Simulation summary

Q: What does DFT-PBEsol give for the (101̄0) surface plane of alpha-titanium (#194) (10.1 Å thick film)?
A: The surface energy is 2.23 J/m².
Experimentally, Ti (P63/mmc) has a mean surface energy of 1.7 J/m².

Q: What does PBE+D3(BJ) give for the (010) surface of Ga2AlAsSb2 (Imm2) (8.6 Å film) (remark: doubtful: it includes the strain energy of another functional's geometry)?
A: The surface energy is 0.70 J/m².

Task: estimate the vdW-DF-C09 result for the (110) surface of AlSb (F-43m) (8.7 Å film) (remark: doubtful: it includes the strain energy of another functional's geometry).
Answer: surface energy 0.76 J/m²

Q: What does PET-OMat-S (machine-learned potential) give for the (11-20) surface of Al2Cu (P-3m1) (4.3 Å film)?
A: The surface energy is 1.16 J/m².

Task: estimate the DFT-PBEsol result for the (100) surface of TiGeO4 (Imm2) (3.7 Å film).
Answer: surface energy 0.39 J/m²

Task: estimate the SevenNet-l3i5+D3(BJ) (machine-learned potential) result for the (112̄0) surface plane of wurtzite cadmium sulphide (#186) (4.2 Å thick film).
Answer: surface energy 0.45 J/m²

Task: estimate the CHGNet 0.3.0 (machine-learned potential) result for the (001) surface plane of HfNbO₄ (#88) (5.2 Å thick film).
Answer: surface energy 0.57 J/m²

Q: What does SevenNet-l3i5 (machine-learned potential) give for the (010) surface of PtAu3 (C2/m) (8.5 Å film)?
A: The surface energy is 1.23 J/m².

Task: estimate the PET-OMAD-S+D3(BJ) (machine-learned potential) result for the (010) surface plane of HfSnO₄ (#11) (6.9 Å thick film).
Answer: surface energy 1.67 J/m²

Q: What does DFT-PBEsol give for the (110) surface plane of carobbiite (potassium fluoride) (3.8 Å thick film)?
A: The surface energy is 0.37 J/m².

Q: What does MS2 give for the (110) surface plane of B1 lithium chloride (3.6 Å thick film) (remark: doubtful: it includes the strain energy of another functional's geometry)?
A: The surface energy is 0.27 J/m².

Q: What does DFT (LDA) give for the (010) surface of LuTaO4 (Pc) (15.1 Å film) (remark: doubtful)?
A: The surface energy is 1.13 J/m².

Task: estimate the MACE-MPA-0+D3(BJ) (machine-learned potential) result for the (001) surface plane of YTaO₄ (yttrium tantalate) (#14) (7.5 Å thick film).
Answer: surface energy 1.31 J/m²

Task: estimate the DFT-PBEsol result for the (001) surface of C54 TiSi2 (Fddd) (10.6 Å film).
Answer: surface energy 2.13 J/m²

Task: estimate the DFT-PBEsol result for the (110) surface of FeCoB (Fmmm) (5.3 Å film).
Answer: surface energy 3.07 J/m²

Q: What does MACE-MPA-0 (machine-learned potential) give for the (010) surface plane of Ni₂CuAl₃ (#65) (12.3 Å thick film)?
A: The surface energy is 1.46 J/m².

Q: What does DFT-r2SCAN give for the (0001) surface plane of VAlO₃ (#148) (9.1 Å thick film) (remark: doubtful: it includes the strain energy of another functional's geometry)?
A: The surface energy is 1.89 J/m².

Q: What does DFT-PBE give for the (112̄0) surface plane of Sr₂Ag₂AsPb (#187) (7.1 Å thick film)?
A: The surface energy is 0.67 J/m².

Task: estimate the DFT (LDA) result for the (100) surface plane of CaZn₂Si₂ (#44) (8.2 Å thick film) (remark: doubtful: it includes the strain energy of another functional's geometry).
Answer: surface energy 1.12 J/m²

Q: What does MACE-MPA-0 (machine-learned potential) give for the (112̄0) surface plane of Ni₂SbTe₂ (#194) (7.8 Å thick film)?
A: The surface energy is 0.75 J/m².

Task: estimate the DFT-PBEsol result for the (010) surface plane of TiPtSi₂ (#11) (3.7 Å thick film).
Answer: surface energy 1.86 J/m²

Task: estimate the DFT-PBE result for the (110) surface plane of stishovite (silicon dioxide) (#136) (5.9 Å thick film) (remark: doubtful: it includes the strain energy of another functional's geometry).
Answer: surface energy 0.73 J/m²
When SiO2 (phase not stated) is measured, the mean surface energy is 0.287 J/m² (surface free energy in vacuo).

Task: estimate the DFT-PBEsol result for the (110) surface plane of CaB₆ (calcium hexaboride) (#221) (14.7 Å thick film) (remark: doubtful: it includes the strain energy of another functional's geometry).
Answer: surface energy 3.11 J/m²

Task: estimate the DFT (LDA) result for the (112̄0) surface plane of AsP (#160) (12.7 Å thick film) (remark: doubtful: it includes the strain energy of another functional's geometry).
Answer: surface energy 0.76 J/m²